DFT results

With DFT-PBEsol, we obtain for Pd4Se5S3 (R3) a DOS within ~0.4 eV of E_F of 0.585 states/eV per atom. With AM05, we obtain for iodine on the selenium site (I_Se) (site 4 of 6) in TeSe3O (P1) (site fraction 1/18) (remark: doubtful) a calculated maximum gap around the Fermi energy of 0.284 eV. With DFT-HSE06, we obtain for intermetallic ZrGa2Al(100) surface (I-4m2) (3.9 Å thick) (remark: doubtful) a DOS within ~0.2 eV of E_F of 0.325 states/eV per atom. With DFT-PBEsol, we obtain for oxygen on the nitrogen site (O_N) (site 1 of 2) in Ti8CN3 (P-4m2) (site fraction 1/6) a DOS within ~0.4 eV of E_F of 0.507 states/eV per atom. Calculations on the (100) surface of ThCuPO (P4/nmm) (7.7 Å film) with r2SCAN+D4 yield a VBM depth below vacuum of 3.21 eV. Calculations on LaTlSSe(11-20) surface (R3m) (8.6 Å thick) with DFT-r2SCAN yield a specific surface energy of 0.59 J m⁻². Calculations on rubidium on the cesium site (Rb_Cs) in cesium potassium palladium hydride (CsKPdH4) (I-4m2) (site fraction 1/4) with DFT-r2SCAN yield a calculated maximum gap around the Fermi energy of 2.884 eV and a calculated occupied-unoccupied gap of 2.884 eV. With DFT-HSE06, we obtain for a neutral native oxygen interstitial (O_i) in LaNiO6At (P312) (27-atom simulation cell) a calculated maximum gap around the Fermi energy of 0.429 eV, a calculated occupied-unoccupied gap of 0.429 eV, a net spin magnetization integrated over the cell of 2 μ_B and a maximum spin magnetic moment on a single atom of 0.146 μ_B.